First-principles data

In3Al3P5Sb [Cm] | PBEsol | calculated widest band gap in the vicinity of the Fermi level: 0.769 eV | calculated energy gap between occupied and unoccupied states: 0.769 eV
La2FeAlO6 [C2/m], Mn substituting for Fe, 1 in 4 | HSE06 (remark: not the ground state) | calculated widest band gap in the vicinity of the Fermi level: 2.602 eV | calculated energy gap between occupied and unoccupied states: 2.602 eV | total spin magnetic moment of the cell: 19 μB | maximum local spin moment: 4.152 μB
hafnon (hafnium silicate), neutral Hf vacancy defect, 36-atom supercell | HSE06 (remark: doubtful: a hybrid seldom loses a moment, so this one has probably kept a false state from its start) | calculated widest band gap in the vicinity of the Fermi level: 4.130 eV | calculated energy gap between occupied and unoccupied states: 1.113 eV | total spin magnetic moment of the cell: 0.000 μB | maximum local spin moment: 0.432 μB [experimental value: undoped HfSiO4 (amorphous): band gap 6.0 eV]
GaAlAsSb [P3m1] | HSE06 (remark: doubtful) | calculated widest band gap in the vicinity of the Fermi level: 0.454 eV